- 4H-SiC [P63mc], Sb on Si's site, 4H polytype, hexagonal (h) Si site, charge +1: HSE06 hybrid DFT (remark: from a small supercell, whose images affect the defect strongly) on-site force constant of Sb along the softest direction 30.4 eV/Å², middle eigenvalue of the on-site force-constant matrix of Sb 31.2 eV/Å², on-site IFC of Sb (stiffest axis) 31.2 eV/Å²